Calculated properties

## Pb2Si3C3Sn2 (R3m), at 16 GPa
LDA results
density of states N(E) averaged over approximately EF ± 0.2 eV: 0.281 states/eV per atom

## LaCu2 (P6/mmm)
LDA results
density of states N(E) averaged over approximately EF ± 0.2 eV: 0.568 states/eV per atom
Fermi velocity averaged over the Fermi surface: 5.754 10⁵ m/s

## SiGe (P63/mmc)
r2SCAN results
atomic volume: 18 Å^3/atom

## gallium monotelluride, sheet
r2SCAN results
electron affinity: 3.7 eV

## CoPd3Ni2 (Amm2)
EAM (force field) results
atomic volume: 13 Å^3/atom

## ordered Ba0.5Sr0.5ZrO3 (P4/mmm)
PBEsol results
volumetric mass density: 5.814 g/cm^3
average nearest-neighbour interatomic distance: 2.250 Å
a-axis length: 5.881 Å
lattice parameter c: 4.157 Å
average nearest-neighbor distance at the 6-coordinate Zr site: 2.079 Å

## CaY2CrO6 (R-3), at 4 GPa
PBEsol results
a-axis length: 5.638 Å
lattice parameter c: 13.13 Å
volumetric mass density: 5.041 g/cm^3
average nearest-neighbour interatomic distance: 1.997 Å
shortest bond length from Ca to its first coordination sphere: 2.245 Å
largest Ca–ligand distance in the first coordination shell: 2.245 Å

## Cs2NaInI6 (P4/mmm)
PBEsol results
ΔEf: -1.2 eV/atom